DFT results

GaLa (P2_1/m)
functional: MACE-MPA-0 (machine-learned potential)
average volume per atom: 27.9 A^3/atom